Task: estimate the PET-OMat-S (machine-learned potential) result for In₂AlGaP₃As (No. 8).
Answer: E_f -0.35 eV per atom

Task: estimate the PBE+D3(BJ) result for neutral v_V in VSe₂ (vanadium diselenide) (No. 164) (24-site supercell).
Answer: density of states N(E) averaged over approximately EF ± 0.4 eV 0.665 states/eV per atom, degree of spin polarisation around EF 1.08 %, total magnetization of the cell 1.094 μ_B and highest spin magnetic moment among all atomic sites 0.296 μ_B